Computed values

| Crystal | Space group | Case | Functional | Remark | Result | experimental value |
|---|---|---|---|---|---|---|
| monoclinic intermetallic Ni4CuAgPb2 | P2_1/m, No. 11 | m/n superlattice, m = 2, n = 2 | PBEsol | - | formation enthalpy 0.15 eV atom⁻¹ | - |
| La4GeSi3 | Pmm2 | - | HSE12s+SOC | - | near-Fermi-level density of states (DOS, window half-width ≈ 0.4 eV) 0.666 states/eV per atom | - |
| tetragonal intermetallic Pt4NiCu3 | P4/mmm, No. 123 | - | LDA | - | near-Fermi-level density of states (DOS, window half-width ≈ 0.4 eV) 1.070 states/eV per atom; spin polarization near the Fermi level -10.95 %; maximum spin magnetic moment on a single atom 0.651 μ_B; magnetocrystalline anisotropy K per atom (K > 0 for an easy axis) -0.108 meV atom⁻¹; MAE density (easy axis if positive) -1.346 MJ/m³; atomic orbital magnetic moment (most magnetic element) 0.019 μ_B | - |
| chalcopyrite CuInSe2 | I-42d | - | LDA | - | calculated bandgap 0.00 eV | band gap 1.02 eV (chalcopyrite, 300 K) |
| monoclinic MoWSiGe3 | Cm, No. 8 | m/n superlattice, m = 2, n = 2 | r2SCAN-L | - | volume per atom 14.8 Å3/atom | - |
| orthorhombic Pt2Pd2Ni2AlGa | Pmmm, No. 47 | m/n superlattice, m = 1, n = 1 | OFR2 | - | net magnetization 0.17 Bohr magnetons per atom | - |
| cubic intermetallic Ti3Pt | Pm-3m, No. 221 | - | MS2 | - | near-Fermi-level density of states (DOS, window half-width ≈ 0.4 eV) 1.383 states/eV per atom | - |
| orthorhombic SrCaNi2Sn2Ge4 | Amm2, No. 38 | m/n superlattice, m = 1, n = 1 | SCAN | doubtful: it includes the strain energy of another functional's geometry | formation enthalpy -0.46 eV atom⁻¹ | - |